Computed values

- Ta2O5 (Pmmn), (010) surface, 13.0 Å film: HSE06@PBE calculated band gap 2.85 eV; vs observed: bulk Ta2O5 (orthorhombic): band gap 4.1 eV